Calculated properties

| Crystal | System | Theory | Remark | Maximum total electron-impact ionization cross section [Å²] | Incident electron energy at maximum ionization cross section [eV] |
|---|---|---|---|---|---|
| gaseous Be(OH)2 | name: dihydroxoberyllium | binary-encounter-Bethe (BEB) theory on Hartree-Fock orbitals with an ωB97M-V threshold | not checked against measurements | 5.31 | 90 |